Calculated properties

Within DFT-HSE06, Ga on Al's site next to Hf on Al's site in wurtzite AlN [P63mc] (in its lowest form at each charge) (remark: not checked against measurements) is found to have a relaxation volume (charge -1, Fermi level at the valence band top) of 16.4 Å³, a relaxation volume (charge -1, Fermi level at the conduction band bottom) of 9.4 Å³, a slope of the formation energy with tensile biaxial strain in the (001) plane (charge -1, Fermi level at the valence band top) of -410 meV/%, a slope of the formation energy with tensile strain under uniaxial stress along [100] (charge -1, Fermi level at the valence band top, minimum over orientations) of -160 meV/% and a slope of the formation energy with tensile strain under uniaxial stress along [100] (charge -1, Fermi level at the valence band top, maximum over orientations) of -138 meV/%. One impact of a neutral 4 eV Xe atom on clean (111) surface of platinum (incident at 45° from the normal, on a line that passes 1.61 Å from Pt at the top and 0.84 Å from Pt at the top, slab at 0 K, depths below the host's highest atom, negative above it) was studied in r²SCAN molecular dynamics (remark: one trajectory, not a mean), where its distance from the projectile to its nearest atom (at 142.4 fs) equals 2.31 Å, its distance from the projectile to its nearest atom (at 178.4 fs) equals 2.88 Å, its distance from the projectile to its nearest atom (at 244.4 fs) equals 3.14 Å, its distance from the projectile to its nearest atom (at 304.4 fs) equals 3.73 Å, its distance from the projectile to its nearest atom (at 334.4 fs) equals 4.07 Å and its distance from the projectile to its nearest atom (at 394.4 fs) equals 4.55 Å. The etch reaction CoCl2(s) + 2 Hdmae(g) → Co(dmae)2(g) + 2 HCl(g) (dmae = 2-dimethylaminoethoxide) of bulk CoCl₂ crystal [R-3m] was studied in RPBE//r²SCAN+rVV10 (remark: only r2SCAN+rVV10 has a lab check's verdict), where its overall reaction energy per atom removed equals 1.13 eV. The band of the O-H stretch of hydrogen-bonded OH bonded to Si (the highest in wavenumber of 3 such; one mode per cell) at the reacting site after the step O-H* + SiMe3(NEt2) → O-SiMe2(NEt2)* + CH4 on a-SiO₂ (4.1 OH/nm²) (1.5 nm² cell) was studied in rev-vdW-DF2 (remark: one small patch, and a learned potential made the glass; the product may have lower forms), where its mean length of the stretching bonds equals 0.993 Å. The strontium-vacancy pair (Sr_Hf–V_O) in monoclinic hafnium oxide (on the O site with 3 Hf neighbours at a mean 2.08 Å, net spin 0 μB at charge 0 and 1 μB at charge -1) was studied in DFT-r2SCAN, where its mass-weighted displacement ΔQ between the charge states (0/-1) equals 3.54 amu^½ Å and its largest displacement of an atom between the charge states (0/-1) equals 0.33 Å. The etch step (*Si)GeH2Cl + H2O(g) → *SiH + GeH2Cl(OH)(g) (H2O breaking the last Ge-Si back bond) on (111) surface of silicon with every outermost atom terminated by a single hydrogen atom (1.15 nm² cell) was studied in transition-state theory on HSE06-D3(BJ)//r²SCAN+rVV10 with a ωB97M-V cluster correction (remark: r2SCAN+rVV10 missed its lab check on barriers; a lower path may exist), where its log10 of the rate of crossing the barrier in s⁻¹ (from the gas at 1 Torr, per free site, 25 °C) equals -26.8, its log10 of the rate of crossing the barrier in s⁻¹ (from the gas at 1 Torr, per free site, 250 °C) equals -14.4, its log10 of the rate of crossing the barrier in s⁻¹ (from the gas at 1 Torr, per free site, 600 °C) equals -7.7, its log10 of the rate constant of crossing the barrier in s⁻¹ (from the adsorbed state, 25 °C) equals -21.3 and its log10 of the rate constant of crossing the barrier in s⁻¹ (from the adsorbed state, 250 °C) equals -7.8. a bilayer of H-MoSTe (S-Mo-Te from the bottom) sliding from AbA BcB to AbA CaC stacking (sites lettered from the bottom, anions in capitals) was studied in DFT (LDA) (remark: not checked against measurements; rough, as the gap is nearly or fully closed), where its change in the electrostatic potential step (vacuum above minus below) equals 132.5 mV, its switchable 2D polarization (half the magnitude of the change in the vertical dipole per area) equals 0.587 pC/m, its sliding barrier (out of AbA BcB stacking) equals 36.00 meV per unit cell, its sliding barrier per area (out of AbA BcB stacking) equals 3.836 meV/Å², its sliding barrier (out of AbA CaC stacking) equals 10.67 meV per unit cell and its peak interlayer shear stress (out of AbA BcB stacking) equals 926 MPa. The lanthanum-scandium pair (La_Hf–Sc_Hf) in HfZrO₄ (HZO) [Pc] (polar orthorhombic phase, Hf and Zr in alternate (001) planes, charge -1, spin 1/2, about C1 symmetry, nucleus: O with 1 O at 2.08 Å, 2 Zr at 2.17 to 2.29 Å, 1 Hf at 2.20 Å and 1 Sc at 2.31 Å, 2.08 Å from the atom with the most spin) was studied in DFT-HSE06 (remark: this charge is never the stable one), where its isotropic ¹⁷O hyperfine coupling a equals -82.2 MHz, its axial ¹⁷O hyperfine coupling b (A∥ = a + 2b) equals -65.4 MHz, its quadrupole coupling eQVzz/h of ¹⁷O equals -6.45 MHz, its field-gradient asymmetry η equals 0.26, its net spin on the atom (in its Voronoi cell) equals 0.402 electrons and its net s spin on the atom (in its PAW sphere) equals 0.013 electrons. The reaction B-N + CH3OH → B-OCH3 + H-N of one molecule with one B-N bond in amorphous SiBCN with 8 at.% H (Si₂₈B₂₄N₅₄C₈H₁₀ model) (at one 1.44 Å bond picked as typical, with the attacked B bonded to 2 N and 1 C, and the leaving N to 2 B and 1 Si at angles of 117° and 121° to the bond) was studied in rev-vdW-DF2 on r²SCAN+rVV10 geometries (remark: barely checked against measurements; the glass is a bond-switching model; other bonds change too; this glass's gap and easiest reactions may be those of defects; probably about 0.2 eV too low, to judge by coupled cluster on molecules; the attacked bond doesn't fully break), where its activation barrier (from the molecule's lowest state beside the bond) equals 1.86 eV. Within DFT-r2SCAN, the fluorine-silicon pair (F_O–Si_Ge) in quartz-type germanium dioxide (charge +1, C1 symmetry, local vibrational mode: the 7th highest of 9, in a phonon gap) (remark: its lab check passed, but had no case like this) is found to have an isotope shift of the harmonic wavenumber (³⁰Si in place of ²⁸Si at the defect's Si) of -1.8 cm-1. The fluorine-scandium pair (F_C–Sc_Si) in 4H-silicon carbide (4H polytype, charge -1, spin 1/2, on the hexagonal site of Si and the quasi-cubic site of C, about Cs symmetry, nucleus: Sc with 1 F at 2.02 Å and 3 C at 2.13 to 2.17 Å, part of the defect and with the most spin) was studied in DFT-HSE06 (remark: not checked against measurements), where its quadrupole coupling eQVzz/h of ⁴⁵Sc equals 10.3 MHz and its field-gradient asymmetry η equals 0.59. Mo(C₆H₆)₂ bound to the silicon-terminated (101̄1) face of hexagonal-phase MoSi₂ was studied in r²SCAN+rVV10//rev-vdW-DF2 (remark: the same calculation in rev-vdW-DF2 missed its lab check on binding energies), where its harmonic free energy of adsorption at 10 Pa (200 °C) equals -0.08 eV and its harmonic free energy of adsorption at 10 Pa (300 °C) equals 0.16 eV. Within DFT-HSE06, extra B atom at an interstitial site near the amorphous Al₂O₃/amorphous InGaZn₄O₇ interface (1.2 Å into the amorphous InGaZn4O7 from interface 1, bonded to 3 O at charge +3, bonded to 3 O at charge +1) (remark: one site in one model; its depth differs with its charge; this method missed its lab check) is found to have an isotropic B-11 hyperfine coupling of the atom with the most spin (charge state +2) of 614.9 MHz. The reaction Al(OH)3* → Al vacancy + Al(OH)3(g) at a top Al atom (originally bonded to 3 F and 3 O) on surface-fluorinated α-Al₂O₃(0001), 10.2 F nm⁻² (in a rebuilt form of the surface, 1.37 nm² cell) was studied in RPBE//r²SCAN+rVV10 (remark: not checked against measurements; a state may be metastable; the surface has many rebuilt forms, and lower ones may exist), where its desorption energy of the etch product equals 4.00 eV. Within ωB97M-V/C-PCM//B3LYP-D4, Ta–O bond cleavage in TaO(OH)₂-OTaO(OH)₂ (a cluster model of Ta₂O₅) by OH⁻ in aqueous solution (3 further explicit waters, etchant at 1 mol/L, hydrolysis) (remark: this method missed its lab check; includes the metal's uptake of water; the metal may hold too few waters; forms with a further bridge, which can be much lower, were left out) is found to have a Gibbs energy of the reactant complex relative to the separated reactants (25 °C) of -197.3 kJ/mol, a Gibbs energy of the transition state relative to the separated reactants (Ta-O breaks, 25 °C) of -141.2 kJ/mol and a Gibbs energy of the product complex relative to the separated reactants (25 °C) of -143.7 kJ/mol. Within LAK on r²SCAN geometries, the 30 In atoms in amorphous 5:1:6 indium-gallium-zinc oxide (defect-free, quenched sample 7) (remark: such values missed their lab check, which had only other elements; a learned potential made the glass) is found to have a mean size of the quadrupole coupling C_Q of ¹¹⁵In (over all) of 191 MHz, a mean size of the quadrupole coupling C_Q of ¹¹⁵In (over the 15 bonded to 5 O) of 208 MHz and a mean size of the quadrupole coupling C_Q of ¹¹⁵In (over the 13 bonded to 6 O) of 169 MHz.